Calculated properties

r2SCAN meta-GGA gives an O atom (bonded to 2 In and 1 Zn; to 2 In and 2 Zn without the defect; 2.99 Å from the defect) at an O vacancy holding one H (charge -1; as H on metal; the missing O was bonded to 2 In and 1 Zn; nearest metals Ga at 1.1 Å, Zn at 1.8 Å, Zn at 2.0 Å, In at 3.3 Å and Zn at 3.4 Å) in amorphous In-Ga-Zn oxide (In:Ga:Zn = 3:1:1) (remark: such values missed their lab check; a learned potential made the glass; it may ionize in a larger cell; metals trap two of the electrons, and in HSE06 such forms are almost never as stable as charge +1) a nuclear quadrupole coupling constant C_Q of ¹⁷O of -3.70 MHz and an asymmetry η_Q of the quadrupole coupling tensor of 0.47. HSE06 on r²SCAN geometries gives an O atom (bonded to 2 In and 2 Ga; 3.01 Å from the defect) at an O vacancy (charge +2; the missing O was bonded to 1 In and 2 Ga; nearest metals Ga at 1.8 Å, Ga at 2.2 Å, In at 2.7 Å, Ga at 3.5 Å and Ga at 3.5 Å) in non-crystalline In-Ga oxide of metal composition In:Ga = 1:2 (remark: such values missed their lab check; a learned potential made the glass; includes a lasting rearrangement of the glass) a nuclear quadrupole coupling constant C_Q of ¹⁷O of -3.43 MHz. r2SCAN meta-GGA predicts that an O atom (bonded to 1 Ga and 2 Zn; 3.43 Å from the defect) at an O vacancy (charge 0; the missing O was bonded to 2 In and 2 Zn; nearest metals Zn at 1.7 Å, In at 1.8 Å, In at 2.5 Å, Zn at 2.6 Å and Zn at 3.5 Å) in amorphous In-Ga-Zn oxide (In:Ga:Zn = 1:1:2) (remark: such values missed their lab check; a learned potential made the glass) has a nuclear quadrupole coupling constant C_Q of ¹⁷O of 4.92 MHz and an asymmetry η_Q of the quadrupole coupling tensor of 0.55. DFT (PBEsol) gives a single Sn adatom on Mo(110) (unreacted with the surface) (remark: the same calculation in r2SCAN+rVV10 missed its lab check; the program warned about an electronic state) an E_b = E_slab + E_atom − E_slab+atom of 4.72 eV. PBEsol ΔSCF on r²SCAN+rVV10 geometries predicts that a Cl atom (bonded to Zn, and to In of the surface) of intact adsorbed ZnCl2 on bare amorphous InGaZnO4 substrate (surface coverage 0.86 nm⁻²) (remark: not checked against measurements; one small patch, and a learned potential made the glass) has a ΔE_B(Cl 2p3/2) relative to Zn-bonded Cl in ZnCl2 gas of -1.62 eV. rev-vdW-DF2//r²SCAN+rVV10 predicts that the reaction [C4H10O3P]H* + Hf(NMe2)4 → [C4H10O3P]Hf(NMe2)3* + HNMe2 (Hf(NMe2)4 = tetrakis(dimethylamido)hafnium) at a full inhibitor layer of butylphosphonic acid (bound by BuPO3H2 → PC4H10O3* + ½ H2; 5.7 per nm²), less one molecule per cell, on Ru (0001), bare (surface cell area 1.57 nm²) (remark: not checked against measurements; a chelated product may be lower; a product has no bond to the surface, and might desorb; the reference layer relaxed to a lower form) has a reaction energy from the separated reactants to the adsorbed products of -0.83 eV. HSE06 on r²SCAN+rVV10 geometries gives wurtzite ZnO alloyed with Li and B at 16.7% and 16.7% of the cation sites, respectively (zero stress, one Zn32Li8B8O48 SQS supercell, coherent switching path through the planar layered-hexagonal structure) a calculated electronic band gap (at the transition state) of 2.91 eV. r²SCAN with HSE06 band edges predicts that the Co_Si defect in zinc-blende Ge0.5Si0.5 (remark: less sure for a partly filled d or f shell; this method missed its lab check) has a (0/-) thermodynamic transition level above the valence band edge of 0.52 eV and a (0/-) thermodynamic transition level below the conduction band edge of 0.58 eV. r²SCAN+rVV10 gives Zr(NEtMe)4 adsorbed on amorphous Si3N4 with 4.3 NH2 and 4.3 NH per nm² (adsorbed as the whole molecule, 0.43 per square nanometre) (remark: not checked against measurements; one small patch, and a learned potential made the glass; the surface is metastable, as it has a lower form; a bond of the surface opens) an E_slab+ads − E_slab − E_ads,free of -1.74 eV. HSE06 hybrid DFT predicts that an O vacancy in amorphous In-Ga-Zn oxide (In:Ga:Zn = 4:2:3) (mean over sites) (remark: a learned potential made the glass; not checked against measurements; the RPA puts such levels lower in energy; leaves out sites that trap nothing, so probably too deep for the whole film; some of its traps are shallow in r2SCAN, and may ionise in a larger cell) has a (2+/0) thermodynamic transition level below the conduction band edge of -0.21 eV, an E_c − E(+2/0), both charge states taken after any downhill hop of -0.39 eV and a +2/0 charge transition level below the conduction-band edge, without any site change between charge states of 0.02 eV. DFT (PBEsol) gives a perovskite cell of 4 SrTiO3 units with 1 of its titanium atoms replaced by zirconium ((110) epilayer with -2% biaxial strain, sp. gr. P1, pseudocubic a ≤ b) (remark: not checked against measurements; for one orientation of the dopants; the cell is polar, so this may be a frozen ferroelectric's response; omits the quantum motion that keeps real SrTiO3 non-polar; includes local shifts around the defects) an ionic polarization P_ion (nominal charges) of 10.4 μC/cm2. RPBE//rev-vdW-DF2 gives SiHI3(ads) → SiI3(ads) + H(ads) on NiSi(111) with mixed Ni/Si termination (remark: further bonds break past the saddle; the reactant is unbound in this method, so this means little) an activation energy (E_a) relative to the adsorbed reactant state of 0.19 eV.